Computed values

Formula & Case & Theory & Remark & Result \\
\hline
BH2 adsorbed on Ir(111) precovered with 2.5 Me-amd per nm² & 1.61 nm² cell, Me-amd: N,N'-dimethylacetamidinate & rev-vdW-DF2 & - & q_ads (Bader) 0.05 e; work function shift upon adsorption -0.02 eV; highest harmonic wavenumber of the adsorbate 1810 cm⁻¹ \\
SiH2CH3 adsorbed on Ru/Si-terminated CsCl-type RuSi(110) precovered with 16.5 Ru per nm² & 0.97 nm² cell & rev-vdW-DF2 & the program warned about an electronic state & q_ads (Bader) 0.32 e; work function shift upon adsorption -0.35 eV; highest harmonic wavenumber of the adsorbate 3012 cm⁻¹ \\
Al(CH3)Cp adsorbed on Al/Cu-terminated θ-CuAl2(101) & - & rev-vdW-DF2 & - & q_ads (Bader) 0.31 e; change in work function due to adsorption of one adsorbate per 1.41 nm² -0.54 eV; highest harmonic wavenumber of the adsorbate 3131 cm⁻¹ \\
SiF₂I on Si-terminated HfSi(210) (b < c < a setting) & - & rev-vdW-DF2 & - & q_ads (Bader) -0.77 e; change in work function due to adsorption of one adsorbate per 1.07 nm² 0.50 eV; highest harmonic wavenumber of the adsorbate 817 cm⁻¹ \\
PF₃-precovered Ru(0001) (2.9 PF₃ per nm²) with adsorbed C₂H₅ & 1.02 nm² cell & rev-vdW-DF2 & - & q_ads (Bader) -0.20 e; work function shift upon adsorption -0.35 eV; highest harmonic wavenumber of the adsorbate 3036 cm⁻¹ \\
Si₂H₆ adsorbed on Mo(321) with an Si precoverage of 5.4 nm⁻² & 1.11 nm² cell & rev-vdW-DF2 & an adsorbate has partly split; it may split as it lands & q_ads (Bader) -0.68 e; work function shift upon adsorption -0.04 eV; highest harmonic wavenumber of the adsorbate 2107 cm⁻¹ \\
OH adsorbed on TiN(111) with F occupying all sites of the next N layer & coverage 1.08 per nm², intact & r2SCAN+rVV10 & an idealized termination; at best metastable, as a reacted form is lower in r2SCAN+rVV10; a bond of the surface opens & adsorbate net charge from Bader analysis -0.70 e; Δφ upon adsorption -0.03 eV; magnitude of the net Hirshfeld spin moment on the adsorbate 0.00 μ_B \\
Si₂Cl₆/Si-terminated TaSi₂(101̄2) with an Br precoverage of 6.5 nm⁻² & 1.53 nm² cell & rev-vdW-DF2 & - & q_ads (Bader) -0.01 e; work function shift upon adsorption -0.07 eV; highest harmonic wavenumber of the adsorbate 584 cm⁻¹ \\